Calculated properties

| crystal | space group | method | result |
|---|---|---|---|
| triclinic C16H16Cl2N4O6 | P-1 | HSE06 | theoretical bandgap energy 3.6 eV |
| monoclinic C11H14ClNO2 | P2_1 | HSE06 | theoretical bandgap energy 5.1 eV |
| cubic (NH4)2NbCl6 | Fm-3m | HSE06 | theoretical bandgap energy 1.4 eV |
| hexagonal Y2Ir3Ge | P6_3/mmc | r2SCAN | avg. Bader charge (Y) 1.67 e; avg. Bader charge (Ir) -1.17 e; avg. Bader charge (Ge) 0.16 e |
| orthorhombic Sr5Sn2As6 | Pbam | r2SCAN+rVV10 shifted to the HSE06 gap | theoretical optical absorption onset relative to Eg 0.23 eV; direct absorption edge (α = 10 μm⁻¹) 1.86 eV; direct contribution to the absorption coefficient at 589 nm 16 per μm; ideal solar cell efficiency η (thickness L = 0.5 μm, direct absorption) 19.1 % |
| orthorhombic Sr6Au2S | Pnnm | r2SCAN | DOS at EF 0.50 per eV per atom |
| ZrVAl | P4mm | r2SCAN | mean Bader atomic volume of zirconium 17.7 Å³; mean Bader atomic volume of vanadium 14.5 Å³; mean Bader atomic volume of aluminum 19.9 Å³ |
| orthorhombic Y7BiSe5 | Cmcm | r2SCAN+rVV10 | volume 25 Å³/atom |